First-principles data

fcc niobium was studied in WC, where its near-Fermi-level density of states (DOS, window half-width ≈ 0.2 eV) equals 1.477 states/eV per atom and its average vF equals 5.207 10⁵ m/s.
Within PBE+D3(BJ), Hf2TiSe6 [R-3] (+2.4% uniaxial strain along [11-20], other dimensions held) is found to have a calculated VBM–CBM gap of 0.0 eV.
Within DFT (PBEsol), MgSiPAs [R3m] is found to have a volume of 22 Å3/atom.
rhombohedral Ga5ScN6 [R3] (on the lattice of Ga5AlN6) was studied in DFT (r2SCAN), where its calculated minimum vertical band gap equals 3.062 eV.